{"compound": "CoPTe", "space_group": "P213", "system": "(001) surface, 8.6 Å film", "method": "DFT (LDA)", "remark": "doubtful: it includes the strain energy of another functional's geometry", "surface energy [J/m2]": 1.14}
{"compound": "Cd3Hg3S4Se2", "space_group": "P3m1", "method": "PBEsol+D3", "theoretical gap between filled and empty levels [eV]": 0.057}
{"compound": "Ag2Se", "space_group": "Pnma", "system": "(001) surface, 13.8 Å film", "method": "DFT (LDA)", "electron affinity [eV]": 5.41}
{"compound": "(11-20)-oriented SbSc2Se surface", "space_group": "P-6m2", "system": "9.8 Å film", "method": "DFT (LDA)", "work function [eV]": 4.16}
{"compound": "Al3C3Gd", "space_group": "P63/mmc", "method": "DFT-PBEsol", "density of states within about 0.4 eV of the Fermi level [states/eV per atom]": 0.068, "spin polarisation near the Fermi level [%]": 55.37, "largest spin moment on one atom [μB]": 6.901}
{"compound": "BaSe3Sr3Te", "space_group": "Pmmm", "method": "DFT-r2SCAN", "remark": "doubtful", "mean electron effective mass [m_e]": 0.40}
{"compound": "AsCuNaRb", "space_group": "Ama2", "method": "DFT-r2SCAN", "volume [Å³/atom]": 26.8}
{"compound": "Cu4Ge2S2Se3Te", "space_group": "P1", "method": "DFT-PBEsol", "theoretical band gap [eV]": 0.00}
{"compound": "Ni2O4Si spinel", "system": "Cr substitutional on Ni (Cr_{Ni}), 1 in 16", "method": "DFT-r2SCAN", "net spin moment of the cell [μB]": 32, "largest spin moment on one atom [μB]": 2.555}
{"compound": "Ba2Pd9Sr", "space_group": "C2/m", "system": "neutral Sr interstitial (Sr_{i}), 36-atom cell, from the pure elements", "method": "PET-MAD-S 1.6 (machine-learned potential)", "formation energy [eV]": 1.35}
{"compound": "O10Ti3Zn2Zr", "space_group": "Cm", "method": "DFT-HSE06", "volume [Å³/atom]": 11.9}
{"compound": "FeGe2Mn2Ni", "space_group": "Amm2", "method": "DFT-HSE06", "theoretical band gap [eV]": 0.00}
{"compound": "Ta2NiS4", "space_group": "P-3m1", "system": "sheet, 1 layer", "method": "DFT (LDA)", "work function [eV]": 5.82}
{"compound": "kesterite-type Cu2GeTe4Zn", "system": "Cl substitutional on Te (Cl_{Te}), 1 in 16", "method": "DFT-HSE06", "remark": "doubtful: it includes the strain energy of another functional's geometry", "substitution energy [eV]": 0.24}
{"compound": "(10-10)-oriented F6Li2Nb surface", "space_group": "P-31m", "system": "8.6 Å film", "method": "DFT-HSE06", "density of states within about 0.2 eV of the Fermi level [states/eV per atom]": 0.544}
{"compound": "AgBr4ClPb2", "space_group": "C2/m", "method": "DFT-r2SCAN", "bulk modulus [GPa]": 33}
{"compound": "(010)-oriented LaO4Sr surface", "space_group": "Cm", "system": "6.1 Å film", "method": "HISS", "theoretical band gap [eV]": 0.00}
{"compound": "(010)-oriented I5Na4Rb surface", "space_group": "C2/m", "system": "9.3 Å film", "method": "HSE03", "ionization energy [eV]": 6.09}
{"compound": "Ba2GeSiSr2", "space_group": "P-4m2", "method": "r2SCAN-L", "remark": "doubtful: it includes the strain energy of another functional's geometry", "energy of mixing from BaSrSi and BaSrGe in the F-43m structure [meV/atom]": -0.157}
{"compound": "Ag2AlGaS4", "space_group": "C2/m", "method": "DFT-r2SCAN", "remark": "doubtful", "mean electron effective mass [m_e]": 0.38}
{"compound": "Ti2NAs", "space_group": "R3m", "method": "DFT-PBEsol", "density of states within about 0.2 eV of the Fermi level [states/eV per atom]": 0.232, "mean Fermi velocity [10⁵ m/s]": 3.637, "shear modulus (Hill average) [GPa]": 125.6, "Young's modulus (Hill average) [GPa]": 310.0, "elastic constant C11 [GPa]": 326.8, "elastic constant C12 [GPa]": 103.1}
{"compound": "Cu6GeSc2", "space_group": "C2/m", "method": "DFT-PBEsol", "density of states within about 0.4 eV of the Fermi level [states/eV per atom]": 0.542}
{"compound": "HW", "space_group": "P-3m1", "system": "Mo substitutional on W (Mo_{W}), 1 in 18", "method": "DFT-PBEsol", "substitution energy [eV]": -0.34}
{"compound": "CuF6Sb", "space_group": "Fm-3m", "system": "Bi substitutional on Sb (Bi_{Sb}), 1 in 4", "method": "DFT-r2SCAN", "remark": "doubtful: the cells may differ in a second way, such as a distortion that only some of them made, so their differences needn't come from the stated change", "substitution energy [eV]": -1.35}